CaIr4Bi12 [Im-3], recoil-free γ-ray resonance absorption by iridium-193 by r2SCAN+rVV10 => isomer shift against Ir metal (Ir) -0.67 mm/s
Ru5Ir [Cm], recoil-free γ-ray resonance absorption by iridium-193 by r2SCAN meta-GGA => isomer shift against Ir metal (Ir) 0.96 mm/s